First-principles data

## Hf2N2Te in P-3m1, No. 164, elements: metals
DFT (r2SCAN) results
minimum anti-site pair energy: 8.03 eV

## Hf5Si3 in Pnma, No. 62
DFT (r2SCAN) results
minimum anti-site pair energy: 3.49 eV

## monoclinic Pt3Si
DFT (r2SCAN) results
minimum anti-site pair energy: 1.89 eV

## RbSrBi in P4/nmm, No. 129
r2SCAN+rVV10 results
minimum anti-site pair energy: 1.27 eV

## B2 RuAl in Pm-3m, No. 221, elements: metals
DFT (PBEsol) results
minimum anti-site pair energy: 2.23 eV

## chalcopyrite ZnSiAs2
DFT (r2SCAN) results
minimum anti-site pair energy: 1.16 eV

## W3TeS5 in Cmc21, No. 36
r2SCAN+rVV10 results
minimum anti-site pair energy: 8.60 eV

## YNiPt2 in P63/mmc, elements: metals
DFT (r2SCAN) results
minimum anti-site pair energy: 0.49 eV

## CsSm2AgSe4 in Cmcm, No. 63, elements: metals
DFT (r2SCAN) results
minimum anti-site pair energy: 2.03 eV

## ZrRuTe in F-43m, elements: metals
DFT (r2SCAN) results
minimum anti-site pair energy: 4.55 eV

## Ca5Ge2Te2 in Cmce, No. 64, elements: metals
DFT (r2SCAN) results
minimum anti-site pair energy: 2.09 eV

## YCo in R-3m, No. 166, elements: metals
DFT (r2SCAN) results
remark: another defect is cheaper
minimum anti-site pair energy: 4.47 eV

## HoAl3 in P63/mmc, No. 194, elements: metals
DFT (r2SCAN) results
minimum anti-site pair energy: 3.33 eV

## NbRhSn in F-43m, No. 216, elements: metals
DFT (r2SCAN) results
minimum anti-site pair energy: 3.37 eV

## Hf5Si4 in P41212, No. 92
DFT (r2SCAN) results
minimum anti-site pair energy: 3.71 eV

## CaNi2Al3 in P6/mmm, elements: metals
DFT (r2SCAN) results
minimum anti-site pair energy: 0.69 eV